Calculated properties

r2SCAN meta-GGA predicts that the (11-20) surface of SnHgS2 in P-3m1 (5.4 Å film) has a mean distance to the nearest neighbour of 2.641 Å, a distance between the film's outermost nuclei of 4.005 Å and a shortest distance between two atoms of 2.342 Å.
HSE06 hybrid DFT predicts that the (110) surface plane of GaNi2V in Fm-3m (t_film = 6.1 Å) has a density of states within about 0.2 eV of the Fermi level of 0.619 states/eV per atom.
B3LYP gives Ag2ZnSnS4 (silver zinc tin sulfide) in I-42m a computed widest gap near the Fermi level of 1.632 eV and a computed gap between filled and empty levels of 1.632 eV.
r2SCAN meta-GGA predicts that In3YLa2Se5S in P1 has a mean electron mass of 0.78 electron masses.
SevenNet-l3i5 (machine-learned potential) predicts that Co4Hf2SiGe3 in Amm2 has an energy of formation of -0.55 eV per atom.
r2SCAN+D3(BJ) predicts that a sheet of Nb3WSe8 in Cm (2 layers) has a mean distance to the nearest neighbour of 2.567 Å, a height between the outermost atoms of 9.768 Å and a mean spacing of the layers of 6.411 Å.
LDA (VWN) predicts that Al3NiSr3Ge2 in P-62m has a density of states within about 0.4 eV of the Fermi level of 0.478 states/eV per atom.
SCAN gives a phosphorus-for-silicon substitution (PSi) in a sheet of SiC (silicon carbide) (6.25% P doping) an ionization potential of 3.24 eV.
vdW-DF2 predicts that a neutral missing hafnium atom (VHf) (site 1 of 3) in WHf3O8 in P2 (relative to the pure elements, supercell of 24 atoms) (remark: doubtful: it includes the strain energy of another functional's geometry) has a defect formation energy of 3.88 eV.
HSEsol gives a film with its surfaces parallel to the (010) planes of Al2GaN3 (around 14 Å thick, {110} surface in the parent cubic setting, substitutional In on the outermost Al sites) an electron affinity of 3.41 eV.
SOGGA gives NiTaP in Pnma a density of states within about 0.4 eV of the Fermi level of 0.341 states/eV per atom.
DFT (PBEsol) gives a film with its surfaces parallel to the (110) planes of InCuAuHf (t ≈ 9 Å, outermost Cu atoms replaced with Ag) a density of states within about 0.2 eV of the Fermi level of 0.465 states/eV per atom.